Calculated properties

Formula  Case  Theory  Remark  Nearest N neighbour distance from the Y solute [Å]  Nearest Mo neighbour distance from the Y solute [Å]  Nearest Ti neighbour distance from the Y solute [Å]  net atomic charge of the Y solute (Bader) [e]  Hirshfeld magnetic moment of the Y solute [Bohr magnetons]  Site volume of the Y solute from Voronoi tessellation [Å^3]
Y-segregated Mo(001)/TiN(001) coincidence interface  ground-state solute site, one solute per 0.79 nm² of interface, lattice-matched at 8:9 surface cells with a 45° twist, TiN strained by -0.7% and -0.7%  DFT-r2SCAN  an idealized interface, with no sites tried inside the TiN  2.39  2.95  3.18  1.53  0.00  19.2